Simulation summary

| Crystal | Case | Functional | Remark | Smallest of the three pseudocubic lattice parameters [Å] | Pseudocubic lattice parameter bpc, with apc ≤ bpc ≤ cpc [Å] | Largest pseudocubic lattice parameter [Å] |
|---|---|---|---|---|---|---|
| Ge-substituted ZrO2 (monoclinic, P21/c) with a Ge cation fraction of 6.25% | clamped to the polar phase's (001) plane at -3% biaxial strain, in its own lowest orientation, one quasi-random Zr30Ge2O64 cell | r2SCAN+rVV10 | not checked against measurements | 4.891 | 5.137 | 5.421 |
| monoclinic (P21/c) Hf0.5Zr0.5O2 with Gd on 18.8% of the cation sites and compensating vacancies on 4.69% of the O sites | stress-free, one quasi-random Hf13Zr13Gd6O61 cell | r2SCAN meta-GGA | not checked against measurements | 5.217 | 5.239 | 5.361 |
| HfO2 (Pbcn, SG 60) with aluminum at 6.25% of cation sites, charge neutrality being kept by oxygen vacancies at 1.56% of oxygen sites | clamped to the polar phase's (111) plane at +2% biaxial strain, in its own lowest orientation, one quasi-random Hf30Al2O63 cell | r2SCAN meta-GGA | not checked against measurements | 4.987 | 5.164 | 5.551 |
| antipolar ZrO2 (orthorhombic, Pbca, No. 61) with site occupancies of 6.25% Y (cation) and 3.12% F (anion) | stress-free, one quasi-random Zr30Y2O62F2 cell | r2SCAN meta-GGA | not checked against measurements | 5.062 | 5.123 | 5.285 |